Crystal; System; Functional; Remark; Result
amorphous HfO₂ with 6.7 OH/nm²; "reaction C3H7Cl2OSi* + H2O → C3H8Cl2OSi + OH* at a full inhibitor layer of trichloro(propyl)silane (bound by Si(nPr)Cl3 + H* → SiC3H7Cl2* + HCl; 2.5 per nm²), 1.19 nm² cell, gas at 10 Pa"; transition-state theory on HSE06-D3(BJ)//r²SCAN+rVV10; "r2SCAN+rVV10 missed its lab check on layers' densities and losses; one patch of a glass that a learned potential made"; "Arrhenius activation energy of the reaction from the adsorbed state at 250 °C 0.93 eV; log10(k/s⁻¹) from the adsorbed state at 250 °C 2.7; log10(k_rev/s⁻¹) at 250 °C 10.4; Arrhenius activation energy of the gaseous product's desorption step, 250 °C 0.89 eV; log10(k_des/s⁻¹) of the gaseous product at 250 °C 10.1; base-10 logarithm of the reactive sticking coefficient, 250 °C -8.1"
clean tungsten (110) surface; "reaction Ta(NMe2)5 → Ta(NMe2)4* + NMe2* (Ta(NMe2)5 = pentakis(dimethylamido)tantalum) at a full inhibitor layer of (dimethylamino)trimethylsilane (bound by SiMe3(NMe2) → SiC5H14N* + ½ H2; 2.0 per nm²), 1.48 nm² cell, gas at 10 Pa"; transition-state theory on rev-vdW-DF2//r²SCAN+rVV10; "not checked against measurements; the inhibitors move aside, over an unknown barrier; with estimated vibrations"; "Arrhenius activation energy of the reaction from the adsorbed state at 250 °C 2.82 eV; log10(k/s⁻¹) from the adsorbed state at 250 °C -17.6; base-10 logarithm of the reactive sticking coefficient, 250 °C -33.1"
bare Cu(111); "reaction Ru(EtCp)2 → C14H17Ru* + H* (by C-H scission; Ru(EtCp)2 = bis(ethylcyclopentadienyl)ruthenium) at a full inhibitor layer of 2,2,6,6-tetramethyl-3,5-heptanedione (enol) (bound by Hthd → C11H19O2* + ½ H2; 1.3 per nm²), 1.48 nm² cell, gas at 10 Pa"; transition-state theory on rev-vdW-DF2//r²SCAN+rVV10; "not checked against measurements; the inhibitors move aside, over an unknown barrier; with estimated vibrations"; "Arrhenius activation energy of the reaction from the adsorbed state at 250 °C 1.41 eV; log10(k/s⁻¹) from the adsorbed state at 250 °C 0.3; log10(k_rev/s⁻¹) at 250 °C 6.4; base-10 logarithm of the reactive sticking coefficient, 250 °C -12.7"
clean ruthenium (0001) surface; "reaction [C5H6O2]H* + HfCp(NMe2)3 → [C5H6O2]Hf(C5H5)(NMe2)2* + HNMe2 (HfCp(NMe2)3 = (cyclopentadienyl)tris(dimethylamido)hafnium) at a full inhibitor layer of acetylacetone (enol) (bound by Hacac → C5H7O2* + ½ H2; 2.5 per nm²), 1.57 nm² cell, gas at 10 Pa"; transition-state theory on rev-vdW-DF2//r²SCAN+rVV10; "not checked against measurements; with estimated vibrations"; "Arrhenius activation energy of the reaction from the adsorbed state at 250 °C 0.61 eV; log10(k/s⁻¹) from the adsorbed state at 250 °C 2.5; log10(k_rev/s⁻¹) at 250 °C 6.6; base-10 logarithm of the reactive sticking coefficient, 250 °C -9.4"
amorphous SiO₂ with 4.1 OH/nm²; "reaction O-H* + Ru(EtCp)2 → O-Ru(EtCp)* + EtCpH (Ru(EtCp)2 = bis(ethylcyclopentadienyl)ruthenium) at a full inhibitor layer of (dimethylamino)trimethylsilane (bound by SiMe3(NMe2) + H* → SiC3H9* + C2H7N; 2.8 per nm²), less one molecule per cell,, 1.45 nm² cell, gas at 10 Pa"; transition-state theory on ωB97M-V//r²SCAN+rVV10; "not checked against measurements; one patch of a glass that a learned potential made; the slab has a lower form; with estimated vibrations"; "Arrhenius activation energy of the reaction from the adsorbed state at 250 °C 2.73 eV; log10(k/s⁻¹) from the adsorbed state at 250 °C -15.2; log10(k_rev/s⁻¹) at 250 °C 2.3; Arrhenius activation energy of the gaseous product's desorption step, 250 °C 1.20 eV; log10(k_des/s⁻¹) of the gaseous product at 250 °C 6.2; base-10 logarithm of the reactive sticking coefficient, 250 °C -26.0"
amorphous Al₂O₃ with 7.2 OH/nm²; reaction O-H* + GeCl4 → O-GeCl3* + HCl, 1.11 nm² cell, gas at 10 Pa; transition-state theory on r²SCAN+rVV10; "this method missed its lab check on sticking probabilities; includes a surface proton's move; one patch of a glass that a learned potential made; the slab has a lower form"; "Arrhenius activation energy of the reaction from the adsorbed state at 250 °C 0.20 eV; log10 of the attempt frequency for reaction from the adsorbed state in s⁻¹ at 250 °C 12.5; log10(k/s⁻¹) from the adsorbed state at 250 °C 10.6"
amorphous MoO₃ with 4.1 × 10¹⁴ OH/cm² (model of Mo native oxide); "reaction C3H9OSi* + H2O → C3H10OSi + OH* at a full inhibitor layer of (dimethylamino)trimethylsilane (bound by SiMe3(NMe2) + H* → SiC3H9* + C2H7N; 2.7 per nm²), 1.46 nm² cell, gas at 10 Pa"; transition-state theory on ωB97M-V//r²SCAN+rVV10; "r2SCAN+rVV10 missed its lab check on layers' densities and losses; a higher saddle may lie on the way; one patch of a glass that a learned potential made"; "Arrhenius activation energy of the reaction from the adsorbed state at 250 °C 0.53 eV; log10(k/s⁻¹) from the adsorbed state at 250 °C 6.8; log10(k_rev/s⁻¹) at 250 °C 10.5; base-10 logarithm of the reactive sticking coefficient, 250 °C -6.1"
clean TiN(100); "reaction [C4H7O]* + Mo(NtBu)2(NMe2)2 → NMe2* + [C4H7O]Mo(NtBu)2(NMe2)* (Mo(NtBu)2(NMe2)2 = bis(tert-butylimido)bis(dimethylamido)molybdenum) at a full inhibitor layer of butanal (bound by butanal → C4H7O* + ½ H2; 5.6 per nm²), less one molecule per cell,, 1.78 nm² cell, gas at 10 Pa"; transition-state theory on rev-vdW-DF2//r²SCAN+rVV10; "not checked against measurements; an unconfirmed saddle; with estimated vibrations"; "Arrhenius activation energy of the reaction from the adsorbed state at 250 °C 2.45 eV; log10(k/s⁻¹) from the adsorbed state at 250 °C -15.0; base-10 logarithm of the reactive sticking coefficient, 250 °C -29.5"
Si(100)-(2×1) with H-Si-Si-H surface dimers (one H per dimer atom); reaction Si-H* + Hf(MeCp)2Me(OMe) → Si-Hf(MeCp)2(OMe)* + CH4 (Hf(MeCp)2Me(OMe) = methoxo(methyl)bis(methylcyclopentadienyl)hafnium), 1.18 nm² cell, gas at 10 Pa; transition-state theory on HSE06-D3(BJ)//r²SCAN+rVV10; "r2SCAN+rVV10 missed its lab check on sticking probabilities; with estimated vibrations"; "Arrhenius activation energy of the reaction from the adsorbed state at 250 °C 1.28 eV; log10(k/s⁻¹) from the adsorbed state at 250 °C 0.9; log10(k_rev/s⁻¹) at 250 °C 0.0; base-10 logarithm of the reactive sticking coefficient, 250 °C -10.6"
amorphous Si₃N₄, surface groups: 4.3 NH₂/nm² + 4.3 NH/nm²; reaction N-H* + SiMe2Cl2 → N-SiMe2Cl* + HCl (SiMe2Cl2 = dichlorodimethylsilane), 1.16 nm² cell, gas at 10 Pa; transition-state theory on r²SCAN+rVV10; "this method missed its lab check on sticking probabilities; its edge-sharing tetrahedra may be unusually reactive; one patch of a glass that a learned potential made; the slab has a lower form"; "Arrhenius activation energy of the reaction from the adsorbed state at 250 °C 0.61 eV; log10 of the attempt frequency for reaction from the adsorbed state in s⁻¹ at 250 °C 12.4; log10(k/s⁻¹) from the adsorbed state at 250 °C 6.6; base-10 logarithm of the reactive sticking coefficient, 250 °C -6.4"
hydroxylated m-ZrO₂(1̄11) surface (4.5 bridging OH/nm²); "reaction [C4H10O3P]H* + HfCl4 → [C4H10O3P]HfCl3* + HCl at a full inhibitor layer of butylphosphonic acid (bound by BuPO3H2 + OH* → PC4H10O3* + H2O; 4.5 per nm²), less one molecule per cell,, 1.33 nm² cell, gas at 10 Pa"; transition-state theory on r²SCAN+rVV10; "not checked against measurements; an unconfirmed saddle; the reference layer relaxed to a lower form; with estimated vibrations"; "Arrhenius activation energy of the reaction from the adsorbed state at 250 °C 0.47 eV; log10 of the attempt frequency for reaction from the adsorbed state in s⁻¹ at 250 °C 12.2; log10(k/s⁻¹) from the adsorbed state at 250 °C 7.7; base-10 logarithm of the reactive sticking coefficient, 250 °C -5.4"
a-TiO₂ with 4.1 OH groups per nm² after chemisorption of Ru(DMBD)(CO)₃ as Ru(DMBD)(CO)₂* with loss of CO; reaction Ru(dmbd)(CO)2* + H2 → Ru(dmbd)(CO)2(H2) (which leaves the surface), 1.46 nm² cell, gas at 10 Pa; transition-state theory on optB88-vdW//r²SCAN+rVV10; "not checked against measurements; one patch of a glass that a learned potential made"; "Arrhenius activation energy of the reaction from the adsorbed state at 250 °C 0.59 eV; log10(k/s⁻¹) from the adsorbed state at 250 °C 7.2; log10(k_rev/s⁻¹) at 250 °C 9.8; Arrhenius activation energy of the gaseous product's desorption step, 250 °C 0.79 eV; log10(k_des/s⁻¹) of the gaseous product at 250 °C 10.3; base-10 logarithm of the reactive sticking coefficient, 250 °C -5.0"